Calculated properties

- La2Al2O2Se3S (space group Pmc21): HISS (remark: without LO-TO splitting) top zone-centre optical mode 831 cm-1
- MgBiSbF8 (space group Cm): HSE06+BSE exciton binding energy (lowest direct state) 1.219 eV, lowest dipole-allowed exciton energy 4.825 eV, index of refraction at 589 nm (excitons included) 1.819